compound & system & theory & remark & result \\
\hline
Ge(100)-2×1 covered by OH and H (one each per dimer), same-side OH arrangement along the dimer row & reaction O-H* + TiCl4 → O-TiCl3* + HCl (first ligand exchange), 1.28 nm² cell & HSE06-D3(BJ)//r²SCAN+rVV10 with a ωB97M-V cluster correction & not checked against measurements & adsorption energy prior to reaction, negative for binding -1.33 eV; reaction energy with both reactants and products at infinite separation -0.77 eV; energy of the adsorbed products relative to the separated reactants, before desorption -1.02 eV; energy cost of desorbing the gaseous product from the surface 0.25 eV \\
β-Si$_{3}$N$_{4}$(0001) (F: 6.0 nm⁻², NH: 6.0 nm⁻²) & etch step (*N)SiF3 + H2O(g) → *NH + SiF3(OH)(g) (H2O breaking the last Si-N back bond; once the site has reacted with 2 HF), 1.50 nm² cell & RPBE//r²SCAN+rVV10 & not checked against measurements & pre-reaction adsorption energy (negative = favorable) -0.11 eV; E$_{rxn}$ (non-interacting products minus non-interacting reactants) -0.99 eV; reaction energy before product desorption (relative to isolated reactants) -0.79 eV; energy required to desorb the volatile reaction product -0.20 eV \\
α-quartz SiO$_{2}$(0001) surface with 9.7 F atoms/nm² & etch step (*O)SiF3 + H(g) → *O• + SiHF3(g) (H• breaking the last Si-O back bond, from the Si side; once the site has reacted with 1 HF), 1.44 nm² cell & HSE06-D3(BJ)//r²SCAN+rVV10 with a CCSD(T) cluster correction & not checked against measurements & pre-reaction adsorption energy (negative = favorable) 0.00 eV; E$_{rxn}$ (non-interacting products minus non-interacting reactants) 2.20 eV; reaction energy before product desorption (relative to isolated reactants) 1.81 eV; energy required to desorb the volatile reaction product 0.39 eV \\
zinc blende ZnS(110), unpassivated & etch step *Zn + *SH + HBr(g) → *Zn-Br + H2S(g) (HBr turning SH into H2S; once the site has reacted with 1 HBr), 1.22 nm² cell & r²SCAN+rVV10 & not checked against measurements & pre-reaction adsorption energy, negative for a bound state -0.65 eV; energy of the separated products relative to the separated reactants -0.25 eV; ΔE from separated reactants to adsorbed products, prior to desorption -1.27 eV; desorption energy of the gaseous reaction product 1.02 eV \\
hydroxylated monoclinic HfO$_{2}$($\bar{1}$11), with 2.3 terminal OH and 2.3 bridging OH per nm² & reaction O-H* + GeF4 → O-GeF3* + HF (first ligand exchange), 1.31 nm² cell & HSE06-D3(BJ)//r²SCAN+rVV10 & not checked against measurements; other bonds change too & adsorption energy prior to reaction (negative values indicate binding) -2.85 eV \\
H-terminated 3C-SiC(001)-(2×1) & reaction SiHCl(g) + H* → SiH2Cl* (insertion in a surface bond) at a surface Si atom, 1.52 nm² cell & r²SCAN+rVV10 & not checked against measurements & adsorption energy prior to reaction, negative for binding -0.77 eV; ΔE$_{rxn}$ from the separated reactants to the product -2.25 eV \\
ZnF2(110) with one added ZnF2 unit & ligand transfer F* + Al(CH3)3 → CH3* + AlF(CH3)2, which hands CH3 to the added Zn atom (originally bonded to 5 F), 1.65 nm² cell & r²SCAN+rVV10 & not checked against measurements & pre-reaction adsorption energy, negative for a bound state -2.16 eV \\
SnF$_{4}$ surface with (001) orientation & ligand transfer F* + TiCl4 → Cl* + TiFCl3, which hands Cl to a top Sn atom (originally bonded to 6 F; already with 2 Cl in place of as many F), 1.65 nm² cell & r²SCAN+rVV10 & not checked against measurements & pre-reaction adsorption energy, negative for a bound state -0.43 eV; energy of the separated products relative to the separated reactants 0.29 eV; ΔE from separated reactants to adsorbed products, prior to desorption -0.13 eV; desorption energy of the gaseous reaction product 0.42 eV \\
clean GaN(000-1)-2×2 with Ga adatoms & reaction NH2N(CH3)2(g) → NH2* + N(CH3)2* (dissociative adsorption; NH2 goes to the N rest atom and N(CH3)2 to the Ga adatom) at an adatom and the nearest rest atom (bare Ga and bare N), 1.05 nm² cell & rev-vdW-DF2//r²SCAN+rVV10 & not checked against measurements & adsorption energy prior to reaction, negative for binding -1.80 eV; ΔE$_{rxn}$ from the separated reactants to the product -2.35 eV \\
Si(111) terminated with one F per outermost Si atom & etch step (*Si)2SiF2 + Br(g) → (*Si)SiBrF2 + *Si• (Br• breaking the Si-Si back bond; once the site has reacted with 1 F2), 1.15 nm² cell & HSE06-D3(BJ)//r²SCAN+rVV10 with a CCSD(T) cluster correction & not checked against measurements; an adsorbed atom starts beneath the surface; without the halogen atom's spin-orbit coupling & pre-reaction adsorption energy, negative for a bound state -0.10 eV \\
otherwise clean GaAs(001)-β2(2×4) & reaction AsH3(g) + Cl* → AsH2* + HCl(g) (exchange with a surface group; the molecule's H atom bonds to the surface group's Cl atom, and the rest of the molecule stays on the surface) at a surface Ga atom at the trench's edge, a neighbouring As bears H, 2.55 nm² cell & HSE06-D3(BJ)//r²SCAN+rVV10 & not checked against measurements & adsorption energy prior to reaction, negative for binding -0.92 eV; reaction energy with both reactants and products at infinite separation 0.33 eV; energy of the adsorbed products relative to the separated reactants, before desorption -0.11 eV; energy cost of desorbing the gaseous product from the surface 0.44 eV \\
alpha-AlF$_{3}$ (01$\bar{1}$2), 5-fold coordinated site & ligand transfer F* + TiCl4 → Cl* + TiFCl3, which hands Cl to a top Al atom (originally bonded to 5 F; already with 1 Cl in place of as many F), 1.92 nm² cell & HSE06-D3(BJ)//r²SCAN+rVV10 & not checked against measurements & pre-reaction adsorption energy, negative for a bound state -1.53 eV \\
strained Si$_{0.25}$Ge$_{0.75}$(001)-(2×1):H, lattice-matched in plane to Si (−3.0%), with the reaction site excluded from the H coverage & reaction Ge2H6(g) → GeH3* + GeH3* (dissociative adsorption) at the two atoms of one dimer (bare Si and bare Si), 2.36 nm² cell & HSE06-D3(BJ)//r²SCAN+rVV10 with a ωB97M-V cluster correction & not checked against measurements; one random arrangement of the alloy & adsorption energy prior to reaction, negative for binding -0.67 eV; ΔE$_{rxn}$ from the separated reactants to the product -2.77 eV \\
fluorinated monoclinic ZrO2(-111), with 18.0 F per nm² & ligand transfer F* + BCl3 → Cl* + BFCl2, which hands Cl to a top Zr atom (originally bonded to 5 F and 3 O; already with 1 Cl in place of as many F), 1.33 nm² cell & r²SCAN+rVV10 & not checked against measurements; the starting surface has a lower form; the surface is metastable, as it has a lower form & pre-reaction adsorption energy, negative for a bound state -0.44 eV; ΔE$_{rxn}$ (separated reactants → separated products, lowest-energy surface configuration found) -0.02 eV \\
clean (110) facet of In$_{0.5}$Ga$_{0.5}$As & etch step *AsH + HBr(g) → Br (on 1 In) + *AsH-H (HBr splitting its H-Br bond; once the site has reacted with 1 HBr), 1.46 nm² cell & RPBE//r²SCAN+rVV10 & not checked against measurements; the alloy is an ordered stand-in & pre-reaction adsorption energy (negative = favorable) -0.14 eV; reaction energy ΔE$_{r}$ (product relative to isolated reactants) 0.07 eV \\
fivefold-coordinated site on GaF$_{3}$(01$\bar{1}$2) & ligand transfer F* + SiCl(CH3)3 → Cl* + SiF(CH3)3, which hands Cl to a top Ga atom (originally bonded to 5 F), 2.01 nm² cell & RPBE//r²SCAN+rVV10 & not checked against measurements & pre-reaction adsorption energy, negative for a bound state 0.00 eV; ΔE from separated reactants to adsorbed products, prior to desorption -0.03 eV \\